First-principles data

* otherwise H-covered Si(111), reaction Si2H6(g) → SiH3* + SiH3* (dissociative adsorption) at two neighbouring top atoms (bare Si and bare Si), 1.15 nm² cell: transition-state theory on HSE06-D3(BJ)//r²SCAN+rVV10 (remark: r2SCAN+rVV10 missed its lab check on barriers) base-10 logarithm of the rate constant (s⁻¹) at 800 °C, with the adsorbed state as the initial state 9.1, base-10 logarithm of the rate constant (s⁻¹) at 1000 °C, with the adsorbed state as the initial state 9.5